Calculated properties

## solution-phase reaction HOCl + SiH$_{3}$(GeH$_{3}$) → HCl + SiH$_{2}$(OH)(GeH$_{3}$) (solvent: water), 1 M undissociated species in pure water, implicit solvent only
LC-ωPBE-D3(BJ)/SMD//B3LYP-D4 results
remark: checked against only a few measurements
free-energy change ΔG from reactants to products at 25 °C: -326.9 kJ/mol

## the aqueous reaction H2O2 + H10O7Si5 (SMILES O[Si]1(O)O[SiH2]O[SiH2]O[SiH2]O[SiH2]O1) → Si(OH)2(OOH)(OSiH2OSiH2OSiH2OSiH2OH), undissociated molecules at 1 mol/L in pure water, no explicit solvent
ωB97M-V/SMD//B3LYP-D4 results
remark: checked against only a few measurements
free-energy change ΔG from reactants to products at 25 °C: 48.8 kJ/mol
E$_{el}$(products) − E$_{el}$(reactants): 3.1 kJ/mol

## monoclinic HfO$_{2}$, Cu in an interstitial position paired with C replacing O ($\mathrm{Cu_{i}}$–$\mathrm{C_{O}}$), charge 0, spin 1/2, on the O site with 4 Hf at a mean 2.20 Å, about C1 symmetry, nucleus: Hf with 6 O at 2.04 to 2.25 Å and 1 C at 2.33 Å, 2.33 Å from the atom with the most spin
PBEsol on HSE06 geometries results
remark: hardly checked against measurements for such a metal; the isotropic part lacks core polarization
Hf-177 isotropic HFCC: 73.9 MHz
dipolar ¹⁷⁷Hf hyperfine coupling constant T (A∥ = a$_{iso}$ + 2T): 12.5 MHz

## chlorinated α-Al2O3(0001), with 5.1 terminal Cl and 5.1 bridging OH per nm², reaction O-H* + Zr(NMe2)4 → O-Zr(NMe2)3* + HNMe2 (first ligand exchange), 1.37 nm² cell
transition-state theory on HSE06-D3(BJ)//r²SCAN+rVV10 results
remark: r2SCAN+rVV10 missed its lab check on barriers; a higher saddle may lie on the way; a lower path may exist
log10 of the rate constant in s⁻¹ from an intermediate at 100 °C: -35.9
log10 of the rate constant in s⁻¹ from an intermediate at 200 °C: -25.6
log10 of the rate constant in s⁻¹ from an intermediate at 300 °C: -18.8
log10 of the rate constant in s⁻¹ from an intermediate at 400 °C: -14.1

## (101) surface of α-cristobalite SiO$_{2}$ with 4.9 Q³ silanols/nm², band of the Si-O stretch of OH bonded to Si (mixed with the bend of OH bonded to Si; motion of the slab's own bonds; one mode per cell) at the reacting site before the step O-Hf(OMe)3* → O-HfH(OMe)2* + H2C=O (earlier: Hf(OMe)4 monomer binds at O-H and loses OMe as MeOH), cell area 1.6 nm²
DFT (PBEsol) results
mean internuclear distance r of the bonds taking part in the stretch: 1.622 Å

## BN (#216), H in an interstitial position paired with Si replacing B ($\mathrm{H_{i}}$–$\mathrm{Si_{B}}$), charge 0, C3v symmetry, local vibrational mode: the highest of 2, mainly a stretch of Si-H
r2SCAN meta-GGA results
fraction of the mode's kinetic energy localized on the defect's H atom: 0.97
displacement angle θ relative to ⟨111⟩ (defect H): 0 °

## ZnF$_{2}$(110) slab, ligand transfer F* + NbCl5 → Cl* + NbFCl4, which hands Cl to a top Zn atom (originally bonded to 5 F), 1.65 nm² surface cell
rev-vdW-DF2//r²SCAN+rVV10 results
remark: r2SCAN+rVV10 missed its lab check on barriers; a higher saddle may lie on the way; a lower path may exist; the saddle may be that of another motion
barrier height measured from the adsorbed state: 0.57 eV
transition-state energy relative to the separated reactants: -0.78 eV
energy barrier of the back reaction from the adsorbed products: 0.63 eV

## W-O bond breaking by OH⁻(aq) in WO$_{3}$ modeled as a WO$_{2}$(OH)-OWO$_{2}$OH cluster, microsolvated with 1 extra H2O, 1 mol·L⁻¹ etchant, hydrolysis mechanism
PBE0-D3(BJ)/SMD//B3LYP-D4 results
remark: this method missed its lab check; the change with temperature is unreliable; the metal has fewer neighbors than in many solids, so may react far more easily than its film; the metal may hold too few waters; with so few waters the barrier may be far off; ωB97M-V's barriers on metals are below measured ones; forms with a further bridge, which can be much lower, were left out
decadic logarithm of the Eyring–Polanyi rate per bond in s⁻¹ at 80 °C with etchant at 1 mol dm⁻³: 10.2

## polar orthorhombic (Pca21) ZrO2 with uncompensated vacancies on 3.12% of the O sites, clamped to the polar phase's (001) plane at -2% biaxial strain, in its own lowest orientation, Zr32O62 cell
HSE06 on r²SCAN+rVV10 geometries results
remark: not checked against measurements
computed E$_{gap}$ (counting any defect levels): 2.19 eV

## VN (#225), stretched along [111], otherwise unconstrained
DFT (PBEsol) results
remark: in r2SCAN the structure is unstable, or nearly so, even before it's strained
true stress at 1% elongation: 3.70 GPa
true stress at 2.5% elongation: 8.87 GPa
true stress at 5% elongation: 16.6 GPa
true stress at 7.5% elongation: 23.0 GPa
true stress at 10% elongation: 28.0 GPa
true stress at 12.5% elongation: 33.4 GPa

## thermal NiCp2/NH$_{3}$ ALD of Ni on Ni(111), doses: 10 Pa for 2 s then 100 Pa for 10 s, with 5 s purges
a mean-field microkinetic model on r²SCAN+rVV10//rev-vdW-DF2 (worse than guessing on published processes) results
remark: this model missed its lab check; the model has no sink for the precursor's carbon, so any that stays limits growth; saturation is unsure, as dense layers rebuild the surface; self-limited growth
net number of Ni atoms deposited per unit area per cycle at 400 °C: 1.7 atoms/nm²

## monoclinic ZrO$_{2}$, N replacing O ($\mathrm{N_{O}}$), on O bonded to 3 Zr at 2.09 Å on average, magnetization 1 μB per cell at charge +4 and 0 μB per cell at charge +3, not the lowest-energy form at charge +4
r2SCAN meta-GGA results
remark: it has rearranged away from the named sites; one charge is never the lowest (negative U); the spin is unsure
configuration-coordinate difference ΔQ between the q = +4 and q = +3 equilibrium geometries: 2.09 amu^½ Å
ΔR$_{max}$ between charge states +4 and +3: 0.16 Å